| Formula | Symmetry | System | Theory | Remark | Solution energy of Al under Mo-rich conditions, relative to bulk Al [eV] | Solution energy of Al under P-rich conditions, relative to bulk Al [eV] |
|---|---|---|---|---|---|---|
| MoP | P-6m2 | Al(P), chemical potentials bounded by the elemental phases or spontaneous vacancy formation, competing compounds not considered | RPBE on r2SCAN geometries | not checked against measurements | 0.30 | 1.56 |